First-principles data

B3LYP-D4/C-PCM run on the aqueous cleavage of the Si-N bond of Si(OH)2-NH in the ring Si(OH)2NH(SiH2NH)2 (a cluster model of silicon nitride) by acid hydrolysis with H3O⁺, 3 further explicit waters, etchant at 1 mol/L, associative path (remark: this method missed its lab check; ωB97M-V's Si-N barriers are far below those from measured etch rates) finished: rise in G at 25 °C evaluated between the same two points as the ωB97M-V barrier = 52.3 kJ mol⁻¹
rev-vdW-DF2 run on CH3C(O)CHC(CH2)O adsorbed on I-precovered Rh(111) with 2.5 I atoms per nm², 1.57 nm² cell finished: nearest-neighbour C_ads–Rh_surf distance = 2.13 Å, nearest-neighbour O_ads–Rh_surf distance = 2.06 Å, d_max(C-C) within the adsorbate = 1.51 Å, longest C-O bond length in the adsorbate = 1.32 Å
ωB97M-V//ωB97X-D3(BJ) run on gas-phase dissociation Mg(O2CH)⁺ → Mg + O2CH⁺ (rearranged) (remark: not checked against measurements) finished: energy of dissociation at 0 K = 4.11 eV
ωB97M-V//ωB97X-D3(BJ) run on gas-phase TiCl(OH)2 fragmenting into Ti(OH)2 and atomic chlorine (remark: not checked against measurements) finished: D_0 = 4.84 eV